Computed values

atomic N on the Ni/Si-terminated NiSi(010) surface (axes b < a < c, the most weakly bound atom of an adsorbed layer of 10.4 N atoms/nm² (6 per cell), with the others left on the surface, most stable site) was studied in rev-vdW-DF2, where its z(N) − z(top atoms of clean surface) equals 0.01 Å, its nearest N–Si separation equals 1.74 Å, its nearest N–Ni separation equals 1.83 Å, its distance from N to its nearest N neighbor in the adlayer equals 2.87 Å and its Bader effective charge of N equals -1.82 e.
Within rev-vdW-DF2, the transition state for diffusion of N into the Si-terminated C49-TiSi2(021) surface (axes a < c < b, 1.2 N atoms/nm², between its most stable site on the surface and that up to 2.37 Å deep) (remark: the real surface would probably be partly covered by its own adatoms) is found to have a z(N) − z(top atoms of clean surface) of -2.34 Å, a nearest N–Si separation of 1.75 Å, a nearest N–Ti separation of 1.98 Å and a Bader effective charge of N of -2.09 e.